Computed values

When the Si_As-Ga_As associate in AsGa (charge -1, Cs symmetry) is calculated with r2SCAN (remark: the structure may be metastable in r2SCAN), the average distance between the defect Si and its 4 neighbouring Ga atoms in a supercell of 64 lattice sites sampled at a single k-point is 2.409 Å and the total spin magnetic moment is 0 μ_B.